DFT results

compound	symmetry	system	method	remark	result
AuCuGa2Se4	I-4	on the lattice of AuCuIn2Se4	SevenNet-l3i5 (machine-learned potential)	without LO-TO splitting	highest Γ-point phonon frequency 176 1/cm
Al2Te5	Cmc2_1	biaxially strained by -1% in the (001) plane	HSE06+D3	-	calculated VBM–CBM gap 1.6 eV
FeCo2In4	I4/mmm	-	HISS	doubtful	volume 19 Å³ per atom
Bi2Sb2S3Te3	R-3m	strained +6.75% in shear between [1-100] and [0001]	PET-MAD-S 1.6+D3(BJ) (machine-learned potential)	without LO-TO splitting	highest Γ-point phonon frequency 248 1/cm
Bi2VSbO8	I-4	-	mBEEF	-	volume 13 Å³ per atom
Fr2MgZnI6	P-3m1	-	DFT-r2SCAN	-	volume 42 Å³ per atom
Li4HgN2	R-3m	-	DFT-PBEsol	-	me* 0.49 m0
Ti3MoN4	P-6m2	-	DFT-PBEsol	-	softest optical mode frequency at q = 0 (negative if unstable) 231.6 1/cm; ρph(300 K) in the ab plane 41.30 micro-ohm cm; ρc (phonon-limited, 300 K) 41.44 micro-ohm cm; λe-ph 0.451; electron mean free path at 300 K 3.757 nm
Ga3P2As	Imm2	-	DFT-PBEsol	-	density 4.581 g/cm³; mean nearest-neighbour distance 2.367 Å; a-axis lattice constant 3.899 Å; lattice parameter b 11.69 Å; unit cell dimension c 5.505 Å; average Ga-site bond length (4 nearest neighbors) 2.386 Å
LaCoNiP2	I-4m2	-	DFT-PBEsol	-	elastic constant C13 106.8 GPa; elastic constant C33 104.9 GPa; elastic constant C44 72.50 GPa; maximum site-projected spin moment 0.668 Bohr magnetons; Poisson's ratio (Voigt–Reuss–Hill average) 0.325; longitudinal wave velocity of the polycrystalline aggregate 5.085 km s⁻¹
OsRuAs4	P2/m	-	evGW@r2SCAN	-	calculated VBM–CBM gap 1.0 eV
Nb3Ru	Pm-3n	-	DFT-r2SCAN	-	ρ(300 K) 28 micro-ohm cm
NiAs-type aluminium phosphide	-	pressure: 2 GPa	mBEEF	-	volume 15 Å³ per atom
Na2CsNbO4	I-42m	-3% biaxial strain in the (001) plane	vdW-DF3-opt2	-	volume 17 Å³ per atom
Ge4S6SeTe	R3m	-	TM	-	D(E) averaged from about 0.4 eV below to about 0.4 eV above EF 0.273 states/eV per atom
Ca4Au4BiSb3	P-43m	-	SevenNet-0 (machine-learned potential)	-	Voigt–Reuss–Hill shear modulus 14.23 GPa; VRH Young's modulus 39.13 GPa; elastic constant C11 69.18 GPa; elastic constant C12 43.70 GPa; elastic constant C44 15.32 GPa; Poisson's ratio (Voigt–Reuss–Hill average) 0.375